Computed values

Sn5O8 (Pca21) was studied in hybrid DFT (HSE06), where its calculated band-gap energy equals 0.71 eV. Within DFT (r2SCAN), triclinic RbAg2VSe3S (P1, No. 1) (elements: metals) is found to have a minimum site-exchange energy of two unlike atoms of 1.14 eV. ZnIn2S4 (P4122) was studied in r2SCAN+rVV10, where its shear elastic modulus equals 27 GPa and its elastic modulus equals 74 GPa. Within r2SCAN+U+rVV10, orthorhombic CuMgO2 (Cmme, No. 67) is found to have a mean atomic volume of 9.4 Å3/atom. Within HSE06+D3, orthorhombic gold(II) sulfate (AuSO4) (Pbca, No. 61) is found to have a magnetic moment of 0.00 μ_B/atom. Within DFT (r2SCAN), H_i in L21 Co2FeGa (remark: in a cell of 16 atoms) is found to have a binding energy of an extra hydrogen atom to the host lattice of -0.69 eV and a partial atomic volume of a single added H atom of 4.1 Å3. monoclinic GaTi15O32 (Cm, No. 8) was studied in r2SCAN+U, where its crystal density equals 3.92 g/cm^3 and its ΔE vs. competing phases equals 34 meV atom⁻¹. Within derived from HSE06, and from the study of a defect (r2SCAN, against HSE06's band edges), B_Si in triclinic Ca12Ga8Al3Si12AsN36 (P1, No. 1) is found to have a depth of the dopant acceptor level from the nearest band edge of 1.39 eV.